Simulation summary

gaseous MoSF, name: fluorosulfidomolybdenum
functional: ωB97M-V//ωB97X-D3(BJ)
remark: not checked against measurements
vertical ionization energy: 8.66 eV
adiabatic ionization energy: 8.43 eV
vertical electron affinity: 1.63 eV

rock salt AlN with Er on 25% of the cation sites, stress-free, one quasi-random Al36Er12N48 cell
functional: DFT-LDA
remark: not checked against measurements
lattice constant a: 4.266 Å

bare a-InGaZnO$_{4}$, Si atom (bonded to 3 H and N; Si-N 1.74 Å) of intact adsorbed trisilylamine, surface coverage 0.86 nm⁻²
functional: r2SCAN ΔSCF on r2SCAN+rVV10 geometries
remark: its lab check passed, but had no case like this; one small patch, and a learned potential made the glass; at best metastable, as a reacted form is lower
core-level Si 2p3/2 binding energy (from the vacuum level of the adsorbate-free surface, calibrated to one measured line): 106.98 eV

layered hexagonal (held flat) AlN with B on 16.7% of the cation sites, with the dopants confined to every second basal plane, stress-free, Al40B8N48 cell
functional: r2SCAN+rVV10
remark: not checked against measurements
lattice constant a: 3.202 Å
lattice constant c: 4.225 Å

a single Mo adatom on Rh(111)
functional: r2SCAN+rVV10
remark: this method missed its lab check on metal adatoms; the slab's magnetism may be an artefact
adsorption energy from the free atom (negative if bound): -4.524 eV

Co(CO) adsorbed on Co/Si-terminated CoSi(100) precovered with 12.8 Si per nm², 1.17 nm² cell
functional: rev-vdW-DF2
remark: this method missed its lab check on clean surfaces
formation energy (against Co(s), CH4(g), H2O(g) and H2(g)): 0.74 eV
change in adsorption energy from the clean surface (positive if weaker): -0.95 eV

wz-GaN with a cation-site Lu concentration of 41.7%, unstressed, disorder represented by a single Ga$_{28}$Lu$_{20}$N$_{48}$ quasirandom cell
functional: r2SCAN+rVV10
remark: not checked against measurements
static permittivity perpendicular to c (at fixed strain): 10.62
static permittivity along c (at fixed strain): 13.10

amorphous SiO2 with 4.1 OH per nm², reaction O-H* + HfCp(NMe2)3 → O-Hf(C5H5)(NMe2)2* + HNMe2 (HfCp(NMe2)3 = (cyclopentadienyl)tris(dimethylamido)hafnium) at a full inhibitor layer of bis(dimethylamino)dimethylsilane (bound by SiMe2(NMe2)2 + H* → SiC4H12N* + C2H7N; 2.1 per nm²), 1.45 nm² cell, gas at 10 Pa
functional: transition-state theory on ωB97M-V//r2SCAN+rVV10
remark: not checked against measurements; an unconfirmed saddle; includes a rearrangement of the surface; one patch of a glass that a learned potential made; the slab has a lower form; with estimated vibrations
log10 of the reverse rate constant in s⁻¹ (250 °C): 3.8

Si(001)(2×1)-H, band of the scissor of GeH2 bonded to two Si (one mode per cell) at the reacting site before the step H* + H* → H2(g) (with both atoms from the first of two neighbouring top atoms that aren't dimerised (SiH-H and GeH-H); each site atom also has an outer H), simulation cell of 2.4 nm²
functional: DFT (PBEsol)
harmonic wavenumber: 796 cm-1

monoclinic ZrO$_{2}$($\bar{1}$11), hydroxylated (4.5 bridging OH per nm²), bis(ethylcyclopentadienyl)ruthenium adsorbed on a full inhibitor layer of butanethiol (bound by BuSH + OH* → C4H9S* + H2O; 3.0 per nm²), supercell area of 1.33 nm²
functional: ωB97M-V//r2SCAN+rVV10
remark: not checked against measurements
molecular adsorption energy (negative if bound): -1.07 eV

one additional H atom incorporated in an amorphous TiN matrix, in one cell, at the highest saddle of the easiest endless path, with nearby atoms N 1.40, Ti 1.78, Ti 2.26 Å away
functional: r2SCAN meta-GGA
remark: a learned potential made the glass
imaginary vibrational frequency of H in the fixed host (lowest of three modes): 1272 cm⁻¹
vibrational frequency of H in the fixed host (middle of three modes): 833 cm⁻¹
vibrational frequency of H in the fixed host (highest of three modes): 1549 cm⁻¹

NH$_{2}$/H-terminated AlN(10$\bar{1}$0) (one NH$_{2}$ on each surface Al, one H on each surface N), band of the bend of NH bonded to three Al (the 3rd highest in wavenumber of 3 such; 2 modes per cell) at the reacting site after the step N-H* + HfCl4 → N-HfCl3* + HCl, simulation cell of 0.9 nm²
functional: HSE06-D3(BJ)
remark: not checked against measurements; the product may have lower forms
infrared intensity (per cell, field normal to the surface): 6.4 km/mol

cubic diamond (carbon), C$_{i}$ defect, charge -1, spin 1/2, about C2v symmetry, nucleus: C with 3 C at 1.30 to 1.41 Å, part of the defect and with the most spin
functional: HSE06 hybrid DFT
isotropic ¹³C hyperfine coupling a: 83.2 MHz
axial ¹³C hyperfine coupling b (A∥ = a + 2b): 78.0 MHz
net spin on the atom (in its Voronoi cell): 0.658 electrons
net s spin on the atom (in its PAW sphere): 0.026 electrons
net p spin on the atom (in its PAW sphere): 0.422 electrons

the reaction Ti(CH2)(CH3)* → Ti(CH3)* + CH2* on Al-terminated Al3Ti(110)
functional: rev-vdW-DF2
remark: this method puts whole depositions too far uphill
reaction energy (each species adsorbed separately): 0.55 eV

reactant complex of the gas-phase oxidative addition Rh(acac) + NH3 → RhH(acac)(NH2), triplet; acac: acetylacetonate
functional: ωB97X-D3(BJ)
N-H distance (bond that the reaction breaks): 1.02 Å
N-H Mayer bond order (bond that the reaction breaks): 0.97
Rh-N distance (bond that the reaction forms): 2.17 Å
Rh-N Mayer bond order (bond that the reaction forms): 0.41
Rh-H distance (bond that the reaction forms): 2.58 Å
Rh-H Mayer bond order (bond that the reaction forms): 0.00

clean Ir(111) surface, O atom (bonded to C and Si, and to Ir of the surface) of intact adsorbed SiMe3(OMe), surface coverage 0.98 nm⁻²
functional: RPBE ΔSCF on r2SCAN+rVV10 geometries
remark: not checked against measurements
core-level O 1s binding-energy shift (relative to O bonded to C and Si in gaseous SiMe3(OMe), after adding the adsorbate-free surface's work function): -0.27 eV

clean Cu(111) surface, C atom (bonded to H, O and C) of intact adsorbed benzaldehyde, surface coverage 1.14 nm⁻²
functional: r2SCAN+rVV10
bond length C-H: 1.11 Å
bond length C-O: 1.27 Å
bond length C-C: 1.44 Å
height above the adsorbate-free surface's top heavy atom: 2.1 Å

cubic aluminum antimonide, Mg$_{Al}$ defect, q = -1, defect density 1×10²⁰ cm⁻³, RTA at 300 K, without phonon-carrier scattering
functional: HSE06 (partly with r2SCAN force constants) + T-matrix and Boltzmann transport
remark: the same calculation in r2SCAN missed its lab check on dopants that give free carriers; the defect's scattering is probably a little low
phonon frequency (below which 50% of the heat is carried): 1.4 THz
phonon mean free path (below which 50% of the heat is carried): 270 nm

structural model 2 of SiO$_{2}$ on (001)-oriented Si, O atom (bonded to 2 Si at 1.62 Å with an angle of 139°; 5.4 Å into the amorphous SiO2 from the interface) in a stack
functional: PBEsol ΔSCF on HSE06 geometries
remark: atoms' shifts narrowly missed their lab check; one small model of the interface
core-level O 1s binding-energy shift (relative to the mean line inside the amorphous SiO2): 0.09 eV
initial-state part of the O 1s shift (relative to the mean line inside the amorphous SiO2): 0.04 eV
final-state (screening) part of the O 1s shift (relative to the mean line inside the amorphous SiO2): 0.05 eV

BOC(CH$_{3}$)(CHC(CH$_{3}$)(O)) on the (110) surface of molybdenum
functional: RPBE//rev-vdW-DF2
remark: the same calculation in rev-vdW-DF2 missed its lab check; some starts fell apart, so it may be short-lived
formation energy (against BH3(g), H2O(g), CH4(g) and H2(g)): 4.25 eV

reaction cyclo[CH2CHCHCHCHCH]* → C6H6* + H* on Si-terminated hexagonal MoSi2(10-11)
functional: rev-vdW-DF2
remark: this method missed its lab check
activation barrier from the adsorbed reactant: 0.93 eV

GeBrI$_{3}$⁻(g) → GeI$_{3}$⁻(g) + Br(g)
functional: ωB97M-V//ωB97X-D3(BJ)
remark: not checked against measurements
dissociation energy at 0 K: 1.63 eV

an isolated pair of neutral Ne and La atoms, lowest electronic state found, relative to the separate atoms
functional: scalar-relativistic LDA
remark: not checked against measurements
interaction energy (0.5 Å apart): 1040.5 eV
interaction energy (0.6 Å apart): 607.7 eV
interaction energy (0.7 Å apart): 369.2 eV
interaction energy (0.8 Å apart): 222.3 eV
interaction energy (0.9 Å apart): 135.4 eV
interaction energy (1 Å apart): 84.84 eV

beta-gallium(III) oxide (C2/m, no. 12), (Si$_{Ga}$–O$_{i}$) defect complex, charge +1, on the Ga site with 4 O at 1.84 to 1.87 Å and the O site with 3 Ga at 1.84 to 1.94 Å, atom: Si with 4 O at 1.63 to 1.65 Å, part of the defect
functional: PBEsol ΔSCF on r2SCAN geometries
remark: such values missed their lab check; the frozen core may make Si's shifts 10 to 20% too large
core-level Si 2p binding-energy shift (relative to Si on Ga's site at charge +1): 0.10 eV